According to r²SCAN, Ta4Rh5Sb5 (I-4, tetragonal) has a first-neighbor distance r(Ta–Rh) of 2.57 Å and a first-neighbor distance r(Rh–Sb) of 2.60 Å.
According to r²SCAN, SrNi6As2 (P4/mmm) has a first-neighbor distance r(Ni–As) of 2.32 Å, a shortest Ni–Ni distance of 2.42 Å and a first-neighbor distance r(Sr–As) of 3.29 Å.
At the r²SCAN level, Sc5AgGa2 (I4/mcm, tetragonal) shows a shortest Ga–Ga distance of 2.54 Å, a first-neighbor distance r(Sc–Ga) of 2.80 Å and a first-neighbor distance r(Sc–Ag) of 2.99 Å.
At the r2SCAN+U level, SrLa2Mn3O9 (P-3m1, trigonal) shows a first-neighbor distance r(Mn–O) of 1.93 Å, a first-neighbor distance r(La–O) of 2.70 Å and a first-neighbor distance r(Sr–O) of 2.74 Å.
According to r²SCAN, Li4PdCd (Cmcm, orthorhombic) has a shortest Li–Li distance of 2.53 Å and a first-neighbor distance r(Pd–Cd) of 2.76 Å.
According to r²SCAN, CsTaMoO6 (Imma) has a first-neighbor distance r(Mo–O) of 1.90 Å, a first-neighbor distance r(Ta–O) of 1.96 Å and a first-neighbor distance r(Cs–O) of 3.21 Å.
At the r²SCAN level, Pt5HgP (P4/mmm, tetragonal) shows a first-neighbor distance r(Pt–P) of 2.43 Å and a first-neighbor distance r(Pt–Hg) of 2.78 Å.
According to r²SCAN, Y3IrGa3Si2 (P-62m, hexagonal) has a first-neighbor distance r(Ir–Ga) of 2.65 Å, a first-neighbor distance r(Ga–Si) of 2.70 Å and a first-neighbor distance r(Y–Ir) of 2.85 Å.
According to r²SCAN, Ti3ReRh2 (P4/mmm) has a first-neighbor distance r(Ti–Rh) of 2.65 Å and a first-neighbor distance r(Ti–Re) of 2.66 Å.
At the r²SCAN level, FrRb(O2)2 (C2/m, monoclinic) shows a shortest O–O distance of 1.33 Å, a first-neighbor distance r(Rb–O) of 2.88 Å and a first-neighbor distance r(Fr–O) of 3.05 Å.
At the r²SCAN level, CrNi2Ir (I-4m2) shows a first-neighbor distance r(Cr–Ni) of 2.56 Å and a first-neighbor distance r(Ni–Ir) of 2.56 Å.
At the r2SCAN+rVV10 level, C28H26CuN4O10 (P-1, triclinic) shows a first-neighbor distance r(N–Cu) of 1.97 Å.
At the r²SCAN level, CaNbB4 (P6/mmm, hexagonal) shows a shortest B–B distance of 1.80 Å, a first-neighbor distance r(Nb–B) of 2.46 Å and a first-neighbor distance r(Ca–B) of 2.74 Å.
According to r2SCAN+U, SrCuVO4(OH) (P2_12_12_1, orthorhombic) has a first-neighbor distance r(O–H) of 0.98 Å, a first-neighbor distance r(V–O) of 1.70 Å, a first-neighbor distance r(Cu–O) of 1.91 Å and a first-neighbor distance r(Sr–O) of 2.51 Å.
According to r2SCAN+rVV10, Ca3AgSn3Bi2 (P-62m, hexagonal) has a first-neighbor distance r(Ag–Sn) of 2.90 Å, a first-neighbor distance r(Ca–Ag) of 3.19 Å and a first-neighbor distance r(Sn–Bi) of 3.21 Å.
According to r²SCAN, BaPdZn (P6_3/mmc, hexagonal) has a first-neighbor distance r(Pd–Zn) of 2.58 Å and a first-neighbor distance r(Ba–Pd) of 3.46 Å.